DFT results

formula, space group, case, functional, surface formation energy [J m⁻²]
Bh CoPt, P-6m2, "(11-20) surface, 9.4 Å film", PBEsol, 2.47